Simulation summary

Bi$_2$Se$_3$ [P2$_1$/m] by HSE06 → computed band gap 1.2 eV [measured: Bi2Se3 (tetradymite, R-3m): band gap 0.27 eV (298 K)]
BeS [P4$_2$/mnm], +1% strain along the [001] axis, no transverse cell relaxation by HSE06 → computed band gap 4.4 eV [measured: unstrained BeS (F-43m): band gap 5.5 eV]
Zn3Cd2In2S8 [F222] by LDA → computed band gap 1.2 eV
CdI2-type PdTe$_2$, under uniaxial strain of +1% in the [11$\bar{2}$0] direction by PBEsol → computed band gap 0.0 eV [measured: unstrained PdTe2 (C6, P-3m1): band gap 0 eV (a metal, no gap)]